Simulation summary

r2SCAN-D4//ωB97X-D3(BJ) run on gaseous GeMeF2, name: difluoro(methyl)germanium (remark: not checked against measurements) finished: vertical ionization energy = 9.44 eV, adiabatic ionization energy = 8.35 eV, vertical electron affinity = 1.66 eV, adiabatic electron affinity = 2.35 eV, anion vertical detachment energy = 2.76 eV
r2SCAN+rVV10 run on a 2-atom Mo cluster on monolayer h-BN, lowest form found, unreacted with the surface (remark: this method missed its lab check; the flat form isn't level) finished: binding energy per atom against isolated adatoms (positive if bound) = 1.30 eV, energy to detach one atom as an isolated adatom = 2.59 eV, energy per atom relative to the bulk metal = 4.45 eV, binding energy per atom against free atoms (positive if bound) = 1.54 eV
HSE06-D3(BJ)//r2SCAN+rVV10 run on α-cristobalite SiO2(101) with 4.9 single silanols per nm², reaction O-SiH(NMe2)2* + OH → O-Si(NMe2)2* + H2O (hydrogen abstraction by a radical; following O-H* + SiH(NMe2)3 → O-SiH(NMe2)2* + HNMe2; the grafted Si is bonded to one O of the surface), 1.63 nm² cell finished: computed gap of the thin slab with its surface states (before the step) = 5.27 eV, highest occupied level of the slab (before the step, relative to vacuum) = -6.13 eV, lowest unoccupied level of the slab (before the step, relative to vacuum) = -0.86 eV, computed gap of the thin slab with its surface states (after the step, with any gaseous product gone) = 2.80 eV, highest occupied level of the slab (after the step, with any gaseous product gone, relative to vacuum) = -4.89 eV, lowest unoccupied level of the slab (after the step, with any gaseous product gone, relative to vacuum) = -2.09 eV
harmonic transition-state theory on rev-vdW-DF2 run on the reaction Mo(CO)2(NO)* → Mo(CO)2* + NO* on Mo(111) (remark: this method missed its lab check on barriers) finished: log10 of the forward rate constant in s⁻¹ (200 °C) = 9.1, log10 of the forward rate constant in s⁻¹ (300 °C) = 9.8, log10 of the forward rate constant in s⁻¹ (400 °C) = 10.3, log10 of the backward rate constant in s⁻¹ (300 °C, per site at unit coverages) = 10.3
LAK with a full core hole on r2SCAN geometries run on amorphous mixed oxide of indium, gallium and zinc in the atomic proportions 3:1:2, O atom (neighbours Zn at 1.79 Å (which has 3 O), In at 2.06 Å (5 O), In at 2.06 Å (5 O); 3.19 Å from the defect) at an O vacancy (charge +2; the missing O was bonded to 2 In, 1 Ga and 1 Zn; nearest metals In at 2.1 Å, In at 2.3 Å, Ga at 2.4 Å, Zn at 2.9 Å and Ga at 3.3 Å) (remark: such values missed their lab check; a learned potential made the glass; includes a lasting rearrangement of the glass) finished: shift of the onset of the O K-edge absorption (relative to the same atom without the defect) = -0.04 eV, shift of the centroid of the O K-edge absorption (relative to the same atom without the defect) = 0.21 eV
HSE06-D3(BJ)//r2SCAN+rVV10 run on Si(001)-(2×1) with spectator H adatoms and a single Sn atom buried directly below the reaction site, reaction SiH2Cl2(g) → SiH2Cl* + Cl* (dissociative adsorption) at the two atoms of one dimer (bare Si and bare Si), cell cross-section 2.36 nm² parallel to the surface (remark: not checked against measurements) finished: adsorption energy before reaction (negative if bound) = -0.55 eV, reaction energy (from the separated reactants to the product) = -2.53 eV
scalar-relativistic CCSD(T) run on isolated neutral Kr–La diatomic system, lowest electronic state found, head-on collision, vs. center-of-mass energy (remark: not checked against measurements; less sure, as one determinant describes the pair poorly) finished: distance of closest approach (at 3 eV) = 2.318 Å
CCSD(T)//ωB97X-D3(BJ) run on gas-phase dissociative ionization e⁻ + SiMe(OMe)2 → Si(OMe)2 + CH3⁺ + 2 e⁻ (remark: not checked against measurements) finished: thermochemical threshold energy at 0 K = 11.46 eV
LAK on r2SCAN geometries run on indium zinc oxide (amorphous, 1 In per 1 Zn), O atom (bonded to 3 In and 2 Zn; to 2 In and 2 Zn without the defect; 2.60 Å from the defect) at an O vacancy holding two H (charge 0; as two H on metals; the missing O was bonded to 4 In; nearest metals In at 2.1 Å, In at 2.2 Å, In at 2.2 Å, In at 2.3 Å and Zn at 3.5 Å) (remark: such values missed their lab check; a learned potential made the glass) finished: quadrupole coupling C_Q of ¹⁷O = -2.78 MHz
B2GP-PLYP-D3(BJ)//ωB97X-D3(BJ) run on the gas-phase dissociative electron attachment e⁻ + MoO2(NMe2) → MoO2⁻ + NMe2 (remark: not checked against measurements) finished: thermochemical threshold energy at 0 K = 2.14 eV
RPBE//rev-vdW-DF2 run on atomic H adsorbed on Al-terminated θ-CuAl2(001) precovered with 4.8 N(CH3)2 per nm², 1.46 nm² of surface per periodic cell (remark: the same calculation in rev-vdW-DF2 missed its lab check on clean surfaces; the surface itself rearranges; the search may have missed a lower arrangement of the layer) finished: formation energy (against H2(g)) = 0.17 eV, change in adsorption energy from the clean surface (positive if weaker) = 0.20 eV
rev-vdW-DF2 run on adatom of oxygen on the (110)-oriented rhodium surface, 1.6 O atoms per nm², energetically preferred site (remark: this method missed its lab check on pure metals) finished: adsorption energy (O taken from gaseous H2O minus H2, negative if exothermic) = 0.10 eV
r²SCAN run on RhAl in Pm-3m, Cl trapped at a vacancy of Rh, Cl next to 8 Al and 5 Rh, including the vacancy's formation, Cl taken from Cl2 gas, removed Rh referred to the pure element (remark: not checked against measurements) finished: solution energy (without zero-point energy) = 4.83 eV, solution energy (with zero-point energy) = 4.84 eV
r2SCAN-D4//ωB97X-D3(BJ) run on gas-phase ion-pair formation e⁻ + HfCp(NMe2)2 → Hf(NMe2)2⁺ + Cp⁻ + e⁻ (remark: not checked against measurements) finished: thermochemical threshold energy at 0 K = 8.14 eV
ωB97M-V//r2SCAN+rVV10 run on dicobalt hexacarbonyl tert-butylacetylene adsorbed on Si(100)-(2×1), with one Cl on each dimer atom, coverage 0.42 per nm², intact (remark: not checked against measurements) finished: adsorption energy (negative if bound) = -0.72 eV
HISS run on 4H-silicon carbide in P63mc, C-site F, C(k) site, total magnetization 1 μ_B (q = +2) and 0 μ_B (q = +1) (remark: one charge is never the lowest (negative U); such values missed their lab check) finished: emission width at 0 K (electron capture at charge +2) = 0.33 eV
PBE0-D3(BJ)//ωB97X-D3(BJ) run on dissociative (e,2e) reaction of gas-phase POCl2 leading to neutral POCl and the Cl⁺ ion (remark: not checked against measurements) finished: thermochemical threshold energy at 0 K = 14.84 eV
r²SCAN run on a-InGaZnO4 (low density, 5.53 g/cc), O atom (bonded to 1 In and 3 Zn; 2.42 Å from the defect) at interstitial H (charge -1; as H on metal; nearest metals In at 1.9 Å, In at 2.0 Å, Zn at 2.2 Å, Ga at 3.2 Å and Zn at 3.3 Å) (remark: not checked against measurements; a learned potential made the glass; usually not the lowest form at this charge; without the cell's charged background, about 0.2 eV higher per unit of positive charge; with the core hole its sign may differ) finished: initial-state O 1s binding-energy shift (relative to its element's mean in the defect-free film) = 0.42 eV, initial-state O 1s binding-energy shift (relative to the same atom without the defect) = -0.35 eV
ωB97X-D3(BJ) run on oxidative-addition channel of the gas-phase Rh(acac)(CO) + H2O reaction leading to RhH(acac)(OH)(CO), acac: acetylacetonate finished: activation entropy at 298 K and 1 bar (from separated reactants, singlet path) = -154.0 J/(mol K), zero-point contribution to the activation enthalpy (from separated reactants, singlet path) = 0.0 kJ/mol
LAK on r2SCAN geometries run on gallium zinc oxide (amorphous, 1 Ga per 1 Zn), O atom (bonded to 1 Ga and 2 Zn; 2.91 Å from the defect) at an O vacancy (charge 0; the missing O was bonded to 1 Ga and 3 Zn; nearest metals Ga at 1.6 Å, Zn at 1.8 Å, Zn at 2.5 Å, Zn at 2.7 Å and Ga at 3.6 Å) (remark: such values missed their lab check; a learned potential made the glass) finished: quadrupole coupling C_Q of ¹⁷O = 5.09 MHz
RPBE run on MnP-type NiSi in Pnma, W migration by the vacancy mechanism, path: the lowest for long-range travel along one line, on Ni's site, paired with a vacancy of Ni (remark: a rival form or path lies close; not checked against measurements) finished: lowest principal value of the saddle's elastic dipole less the ground state's orientation average (positive if it expands the crystal) = -15.1 eV, middle principal value of the saddle's elastic dipole less the ground state's orientation average (positive if it expands the crystal) = -3.1 eV, highest principal value of the saddle's elastic dipole less the ground state's orientation average (positive if it expands the crystal) = 14.7 eV
rev-vdW-DF2 run on reaction Si3H8* → SiH3SiH2* + SiH3* on Mo/Si-terminated tetragonal MoSi2(110) (remark: this method missed its lab check; an adsorbate has partly split; it probably has a faster way to split) finished: activation barrier from the adsorbed reactant = 0.09 eV
harmonic transition-state theory on RPBE//rev-vdW-DF2 run on the reaction Ru(CH2CHCHCH2)(PhEt)* + O* → Ru(CH2CHCHCH2)* + cyclo[C(CH2CH3)CH(O)CHCHCHCH]* on Ru(10-15), PhEt: ethylbenzene (remark: the path may rise further; a much lower path may exist; only an estimate, as no saddle converged) finished: log10 of the forward rate constant in s⁻¹ (200 °C, per site at unit coverages) = -28.3, log10 of the forward rate constant in s⁻¹ (300 °C, per site at unit coverages) = -21.7, log10 of the forward rate constant in s⁻¹ (400 °C, per site at unit coverages) = -17.0, log10 of the backward rate constant in s⁻¹ (300 °C, per site at unit coverages) = -18.2
PBEsol run on tungsten disilicide, step running along the [1-10] direction on the (110) facet, C11b structure, unreconstructed, one layer high, from the vicinal (1 1 -1) surface with terraces 7.8 Å wide, third lowest-energy edge termination in PBEsol at midway chemical potentials, whose least coordinated atom is W with 5 neighbours, with 1 fewer Si atom per period than the crystal and its terraces would have, for the Si atom with 9 neighbours within 3.13 Å finished: outward displacement from the bulk site (normal to the vicinal surface) = 0.12 Å, mean change in its bond lengths from the bulk = 0.8 %
ωB97M-V//r2SCAN+rVV10 run on HfCl4 on fluorinated rutile TiO2(110) (5.2 terminal F and 5.2 bridging F per nm²), undissociated, 0.87 molecules/nm² (remark: not checked against measurements; depends on the slab's thickness; the surface is metastable, as it has a lower form) finished: adsorption energy (negative if bound) = -0.70 eV
r2SCAN+rVV10//rev-vdW-DF2 run on reaction Ti(CH3CH(CH3)O)4* → Ti(CH3CH(CH3)O)3* + CH3CH(CH3)O* on Si-terminated C54-TiSi2(111) (remark: the same calculation in rev-vdW-DF2 missed its lab check) finished: activation barrier from the adsorbed reactant = 1.38 eV, energy of the transition state relative to the gas-phase reactant = -0.62 eV
r2SCAN-D4//rev-vdW-DF2 run on gaseous Zn2(C8H18NO)2(Et)2 in the saturated vapor over solid Zn2(C8H18NO)2(Et)2 (C8H18NO has SMILES CC(CC(C)(C)[O-])N(C)C), molecular crystal, sp. gr. P-1, Z(primitive) = 1 (remark: the same calculation in rev-vdW-DF2 missed its lab check on differences between like compounds; melting and decomposition are ignored; this method overstates metal-organics' vapor pressures, on average over tenfold) finished: mole fraction (at the temperature where the vapor pressure is 1 Torr) = 1
transition-state theory with Eckart tunneling on CCSD(T)//ωB97X-D3(BJ) run on formation of ReF5 and HF from ReF6 and a free H atom via gas-phase abstraction (remark: not checked against measurements; strong spin-orbit coupling is left out; its basis overbinds saddles with such heavy atoms, so the barrier is probably too low) finished: log10 of the rate constant in cm³ molecule⁻¹ s⁻¹ (100 °C, high-pressure limit) = -15.0, log10 of the rate constant in cm³ molecule⁻¹ s⁻¹ (200 °C, high-pressure limit) = -14.0, log10 of the rate constant in cm³ molecule⁻¹ s⁻¹ (300 °C, high-pressure limit) = -13.3, log10 of the rate constant in cm³ molecule⁻¹ s⁻¹ (400 °C, high-pressure limit) = -12.8
HSE06 run on H substitutional at the Se site of freestanding single-layer 1T-SnSe2 (remark: such sites, shapes and spins missed their lab check) finished: net spin moment (charge +1) = 0.0 μB, distance from the H atom to its nearest neighbour, Sn (charge +1) = 1.76 Å, Bader charge of the H atom (charge +1) = -0.37 e, net spin moment (charge -1) = 0.0 μB, distance from the H atom to its nearest neighbour, Sn (charge -1) = 1.77 Å, Bader charge of the H atom (charge -1) = -0.36 e
PBEsol run on 4-formula-unit SrTiO3 perovskite supercell with 1 Zr substituted for Ti, (001) epilayer on SrRuO3 with no strain relaxation, space group P1, pseudocubic axes chosen so that a ≤ b (remark: the same calculation in PBEsol on the r2SCAN+rVV10 structure missed its lab check; functionals give different space groups; for one orientation of the dopants) finished: optical permittivity along a = 5.72, optical permittivity along b = 5.72, optical permittivity along c = 5.48
r2SCAN+rVV10 run on one W atom on free-standing monolayer 1H-MoTe2 with one Te vacancy in the upper face, at the transition state for passing through finished: height above the sheet's mid-plane = -2.91 Å, Bader charge of W = 0.42 e, Hirshfeld moment of W = 3.20 μB, net spin moment = 4 μB, shortest W-Te distance = 2.63 Å, shortest W-Mo distance = 2.78 Å
ωB97M-V//ωB97X-D3(BJ) run on gaseous Ti(NH2)3, name: triamidotitanium finished: Ti 3d share of the orbital emptied by vertical ionization = 78 %, Ti 4s share of the orbital emptied by vertical ionization = 16 %, share of the orbital emptied by vertical ionization that lies outside the free atoms' occupied shells = 4 %, root-mean-square radius of the orbital emptied by vertical ionization = 1.2 Å